formula  space group  case  method  remark  result
bixbyite In2O3  Ia-3  interstitial He, in the lowest form on its migration path  DFT (r2SCAN)  not checked against measurements  lowest principal elastic dipole moment at charge 0 (positive sign: defect expands the lattice) 1.1 eV; intermediate eigenvalue of the elastic dipole tensor in charge state 0 (positive for lattice expansion) 3.2 eV; largest principal value of the elastic dipole tensor in charge state 0 (positive for lattice expansion) 3.2 eV
baddeleyite (ZrO₂)  -  In_Zr, lowest-energy configuration for each charge state  DFT (r2SCAN)  not checked against measurements  minimum eigenvalue of the elastic dipole tensor P(q = -1), electron chemical potential at the VBM (positive for a defect that expands the host) 2.1 eV; P2 (principal elastic dipole components ordered P1 ≤ P2 ≤ P3, positive = expansive), q = -1, EF = E_VBM 2.3 eV; elastic dipole tensor, max. principal value (q = -1, EF at VBM, > 0 for expansion) 6.5 eV
α-quartz SiO2  P3221  As on Si's site next to interstitial O, in its lowest form at each charge  DFT (r2SCAN)  the supercell may bias an open shell's anisotropy; not checked against measurements  lowest principal elastic dipole moment at charge 0 (positive sign: defect expands the lattice) 2.5 eV; intermediate eigenvalue of the elastic dipole tensor in charge state 0 (positive for lattice expansion) 3.1 eV; largest principal value of the elastic dipole tensor in charge state 0 (positive for lattice expansion) 4.9 eV
InGaZnO4  P2/m  Zn on In's site, with its cations ordered, in its lowest form at each charge  DFT (r2SCAN)  not checked against measurements  minimum eigenvalue of the elastic dipole tensor P(q = -1), electron chemical potential at the VBM (positive for a defect that expands the host) -7.4 eV; P2 (principal elastic dipole components ordered P1 ≤ P2 ≤ P3, positive = expansive), q = -1, EF = E_VBM -5.7 eV; elastic dipole tensor, max. principal value (q = -1, EF at VBM, > 0 for expansion) -4.8 eV